Computed values

At the r²SCAN level, GaTaO4 (F-43m) (on the lattice of GaVO4) shows an ε(0) of 4.1.
At the PBEsol level, LaY3Pd4O10 (Pm) (+2.4% biaxial strain in the (001) plane, other dimensions held) (remark: doubtful) shows an ε(0) of 22.3.
At the PBEsol level, MgHfO3 (C2/m) shows an ε(0) of 16.5.
According to r²SCAN+D4, NaGaH4 (sodium tetrahydrogallate) (F-43m, no. 216) has an ε(0) of 18.6.
According to r²SCAN+D3(BJ)-ATM, rutile titania has an ε(0) of 361.6. In experiments on it, the static permittivity is 114 (rutile, pigment).
According to r²SCAN, Na3Sr3AsSb2 (P-62m) (at 1.5 GPa) has an ε(0) of 14.0.
According to PBEsol, YTeH (P-6m2, no. 187) has an ε(0) of 16.1.
According to r²SCAN, PbSiTeO6 (P312, no. 149) (on the lattice of PbGeTeO6) has an ε(0) of 20.8.
According to r²SCAN, GaAl3C2O2 (Fmm2, no. 42) (-0.8% uniaxial strain along [010]) has an ε(0) of 11.9.
At the PBEsol level, Fr2PIBr4 (I4mm) shows an ε(0) of 8.7.
At the r²SCAN level, Ge2N2O (Cmc2_1, no. 36) (+0.8% biaxial strain in the (001) plane) shows an ε(0) of 7.1.
At the r²SCAN level, MoK3O3F3 (R3, no. 146) shows an ε(0) of 6.5.